DFT results

SiCl4* dissociation to SiCl3* and Cl* on CH3CH(CH3)O-precovered (3.7 nm⁻²), Si-terminated C54-TiSi2(111), in-plane cell area 1.36 nm² | rev-vdW-DF2 (remark: this method missed its lab check on clean surfaces' barriers; the surface itself rearranges; the barrier may be too low, as DFT didn't follow the whole path) | activation barrier from the adsorbed reactant: 0.87 eV | energy of the transition state relative to the gas-phase reactant: 0.38 eV
dissociation of Ta(CH3O)4(NH3)* into Ta(CH3O)4(NH2)* and H* on N-terminated ε-TaN(10-11) | RPBE//rev-vdW-DF2 | activation barrier from the adsorbed reactant: 0.99 eV
decomposition of surface-bound CH3CH2OH to surface-bound CH3CH2O and H on Ir(111) with 2.9 coadsorbed PF3 per nm², in-plane cell area 1.03 nm² | rev-vdW-DF2 (remark: this method missed its lab check on clean surfaces' barriers) | activation barrier from the adsorbed reactant: 0.70 eV | reverse activation barrier from the separately adsorbed products: 0.50 eV | energy of the transition state less that on the clean surface, both relative to the gas: -0.07 eV
the reaction AlH3(N(CH3)3)* → AlH2(N(CH3)3)* + H* on Al-terminated Al3Ta(110) precovered with 5.7 I per nm², 1.4 nm² cell | rev-vdW-DF2 (remark: this method missed its lab check on clean surfaces' barriers; the layer rearranges into a higher form than its reference, and a lower one may exist; an adsorbed state may be short-lived) | activation barrier from the adsorbed reactant: 0.35 eV